First-principles data

B20 nickel monosilicide (space group P213), (1 1 0) face, film thickness 9.5 Å
functional: r2SCAN
specific surface energy: 1.1 J/m2

Ni2GeSi (space group P21/m), (0 1 0) face, film thickness 6.8 Å
functional: PBE
specific surface energy: 1.6 J/m2

MnFe2Co2 (space group Imm2), (010) surface, 6.9 Å film
functional: MEAM (force field)
specific surface energy: 2.2 J/m2

CeS (space group Fm-3m), (110) surface, 16.1 Å film
functional: PBE
specific surface energy: 1.2 J/m2